Simulation summary

According to r²SCAN, Al on Zn's site next to a vacancy of Zn in zinc-blende ZnS (space group F-43m) (charge -1, Cs symmetry, local vibrational mode: the 3rd highest of 5 found about its light atoms) (remark: the defect has a further local mode, which wasn't calculated) has a fraction of the mode's kinetic energy localized on the defect's Al atom of 0.56, a fraction of the mode's kinetic energy on one S atom 2.30 Å from the defect Al atom of 0.24, a kinetic energy distribution (KED) fraction for the more strongly contributing of 2 S atoms located 2.29 Å from the defect Al of 0.09, a fraction of the mode's kinetic energy on an S atom 2.29 Å from the defect's Al (smaller fraction of 2 such atoms) of 0.06 and a tilt of the defect Al atom's oscillation direction away from ⟨111⟩ of 22 degrees. According to HSE06, O vacancy with added H near the amorphous Al2O3/amorphous SiO2 interface (in the amorphous Al2O3, 2.6 Å away from interface 1) (remark: one site in one model; a metastable level; the glass itself may hold the carrier; includes a wider rearrangement of the stack; this method missed its lab check) has a thermodynamic transition level ε(+1/0) relative to the valence band maximum of amorphous Al2O3 of 5.05 eV. At the LAK on r2SCAN geometries level, an O atom (bonded to 3 Ga at 1.83 to 1.90 Å) in amorphous oxide of In and Ga in the atomic ratio 1:5 (quenched, defect-free, sample ID 4) (remark: such values missed their lab check; a learned potential made the glass) shows an electric quadrupole coupling constant C_Q of the O-17 nucleus of 5.47 MHz. At the HSE06 level, an O vacancy with 2 N in place of 2 O beside it near the interface of Al2SiO5 on GaN(0001) (0.8 Å into the amorphous Al2SiO5 from interface 1, the Ga face, (0001), of GaN against Al2SiO5) (remark: one site in one model; shallow levels aren't counted; involves a charge at which two N have bonded as N2 or its anion; the defect moves or rebonds away from this site; includes a wider rearrangement of the stack; its depth differs with its charge) shows a thermodynamically stable charge state for E_F at the GaN valence band maximum of 4 e and a stable charge state at the CBM of GaN of -2 e. According to LDA on PBEsol geometries, randomly placed Co atoms on Ru sites in Ru (space group P63/mmc) (12.0 per 100 lattice sites, begun with parallel moments) has a N(E_F) of 0.94 states/(eV atom). According to r2SCAN ΔSCF on r2SCAN+rVV10 geometries, an O atom (in C2H5Cl2HfO2; bonded to H, C and Hf) of the adsorbed product of the step O-HfCl3* + glycol → O-HfCl2(OCH2CH2OH)* + HCl (earlier: HfCl4 binds at O-H and loses Cl as HCl) on SiO2(101) (α-cristobalite, single SiOH: 4.9 nm⁻²) (coverage = 0.61/nm2) (remark: not checked against measurements; the product may have lower forms) has a core-level O 1s binding-energy shift (relative to O bonded to H and C in gaseous glycol, a mean over 2 such atoms) of 1.36 eV, an initial-state part of the O 1s shift (relative to O bonded to H and C in gaseous glycol, a mean over 2 such atoms) of 2.45 eV and a final-state (screening) part of the O 1s shift (relative to O bonded to H and C in gaseous glycol, a mean over 2 such atoms) of -1.09 eV. At the LAK on r2SCAN geometries level, an O atom (bonded to 1 Ga and 2 Zn at 1.84 to 1.92 Å) in In-Ga-Zn oxide (amorphous, 3:2:1 metal atomic ratio) (quenched, defect-free, sample ID 4) (remark: such values missed their lab check; a learned potential made the glass) shows an electric quadrupole coupling constant C_Q of the O-17 nucleus of 4.89 MHz. According to r2SCAN with half a core hole, an O atom (neighbours Ga at 1.90 Å (which has 5 O), In at 2.01 Å (4 O), In at 2.03 Å (5 O); 2.67 Å from the defect) at an O vacancy (charge 0; the missing O was bonded to 4 In; nearest metals In at 1.9 Å, In at 2.3 Å, In at 2.6 Å, In at 2.6 Å and In at 2.8 Å) in In-Ga-Zn oxide (amorphous, 3:1:1 metal atomic ratio) (convolved with a 1 eV broadening function, energies calibrated on the observed peak of ZnO) (remark: such values missed their lab check; a learned potential made the glass; it may ionize in a larger cell) has an oxygen K-edge photoabsorption onset (defined by σ reaching 0.25 Mb) of 531.06 eV, an O K-edge XAS centroid (528–548 eV) of 538.98 eV, a location of the 1st of 4 maxima in the O K-edge absorption cross-section of 533.5 eV, an absorption peak position E_peak at the O K edge (peak 2 of 4) of 536.1 eV, an energy of the 3rd of 4 absorption maxima at the oxygen K edge of 540.2 eV and an energy position of peak 4 of 4 in the O K-edge X-ray absorption near-edge structure of 546.2 eV. At the r2SCAN+rVV10 level, a surface N atom (bonded to 2 H and 2 Si; donating 2 H bonds to O; 1.3 Å below the adsorbate-free surface's top heavy atom) beside intact adsorbed BF3 on (0001)-oriented β-Si3N4 with surface concentrations of 6.0 × 10¹⁴ OH/cm² and 6.0 × 10¹⁴ NH/cm² (coverage = 0.67/nm2) (remark: the surface is metastable, as it has a lower form; a bond of the surface opens) shows a minimum N–H bond length of 1.04 Å, a longest N–H bond length of 1.05 Å, an interatomic distance between bonded N and Si atoms of 1.82 Å and a d_min(H···O) as H-bond donor of 1.70 Å. According to HSE06-D3//r2SCAN+rVV10, BF3 adsorbate on a bare m-HfO2(001) slab (coverage 0.95 per nm², reacted: split into BF2 (on Hf and O) and F (on Hf), 1 B-F bond opened) (remark: not checked against measurements; the surface is metastable, as it has a lower form; other products may be lower) has a reactive adsorption energy E_ads vs. gas-phase adsorbate (more negative = stronger binding) of -4.30 eV. At the r2SCAN+rVV10 level, one He atom in amorphous Si44O66 cell representing SiOₓ at x = 1.5 (at one cell's bottleneck, in a ring of 7 Si and 5 O atoms, centred 2.28 Å from the nearest atom of the undisturbed glass, closest contact He to O 2.38 Å, at the transition state) (remark: the glass is a bond-switching model) shows a highest harmonic frequency from the guest-only partial Hessian of 410 cm-1 and a 2nd highest harmonic frequency of the guest (host atoms fixed) of 250 cm-1. At the rev-vdW-DF2 level, an ordered monolayer of the carboxylic acid C9H18O2 (R-COOH → RCOO* + ½ H2, R = octyl) on Al(111) (clean surface) (molecular coverage 4.84 nm⁻², 1 per periodic cell) (remark: not checked against measurements) shows a work function of the bare surface of 4.30 eV. According to DD-PBE0 on HSE06 geometries, the N_O–P_Si complex in zircon-type HfSiO4 (charge -1, spin 1/2, about C1 symmetry, nucleus: P with 3 O at 1.55 to 1.58 Å and 1 N at 1.56 Å, part of the defect, 3.65 Å from the atom with the most spin) (remark: this charge is never the stable one) has a N↑ − N↓ in the atom's Voronoi cell of 0.010 electrons. At the harmonic transition-state theory on r2SCAN+rVV10//rev-vdW-DF2 level, the reaction Cu(hfac)(vtms)* → Cu(vtms)* + hfac* on Al/Cu-terminated θ-CuAl2(101) (hfac: hexafluoroacetylacetonate, vtms: vinyltrimethylsilane, SiC5H12) (remark: the same calculation in rev-vdW-DF2 missed its lab check on barriers; the surface itself rearranges) shows a log₁₀(k_−1/s⁻¹), reverse step, per site with θ = 1 for each reacting adsorbate, T = 300 °C of 2.9. At the B3LYP-D4/C-PCM with no outer waters level, aqueous [Pd(C5H7O2)(OH)(H2O)] (square planar, singlet, ligand bound by 2 carbonyl O; ligand, in any protonation state: acetylacetonate) shows a highest harmonic vibrational frequency of 3799 cm-1. At the PBE0-D3(BJ)/SMD//B3LYP-D4 level, the reaction in which HF, acting with the H3O⁺ cation, splits the Zr–O bond of ZrF3–OSi(OH)3 (a cluster model of zirconium silicate) in water (reactants plus 3 explicit H2O, preformed etchant complex conc. 1 M, incoming group attaches to the metal first) (remark: this method missed its lab check; includes the metal's uptake of water; the metal may hold too few waters; forms with a further bridge, which can be much lower, were left out) shows a Gibbs free energy of association of the separated reactants into the reactant complex at 25 °C of -39.5 kJ/mol, a relative Gibbs energy of TS1 (Zr-F formation, 25 °C, separated reactants taken as zero) of -2.1 kJ/mol, a ΔG(INT1) at 25 °C relative to separated reactants (scissile bond intact, incoming non-water ligand coordinated to the metal) of -2.0 kJ/mol, a ΔG of the second intermediate vs. separated reactants (bond intact, new ligand other than H2O on the metal, 25 °C) of -54.0 kJ/mol, a Gibbs free energy change at 25 °C from the isolated reactants to the third transition state (transfer of hydrogen) of -46.8 kJ/mol and an IM3 free energy (ΔG) measured from the separate reactants at 25 °C with a new group other than water attached to the metal before bond cleavage of -50.6 kJ/mol.